First-principles data

Crystal	Space group	System	Method	Surface energy [J/m²]
BiScS3	Pnma	(001) facet	r2SCAN+rVV10	0.30
Mg2OsCu3	R-3m	(21-31) facet	DFT-r2SCAN	1.63
Sc5Pd3	P63/mcm	(11-22) surface	DFT-r2SCAN	1.25
Cu2HfSn	Fm-3m	(111) surface	DFT-r2SCAN	0.79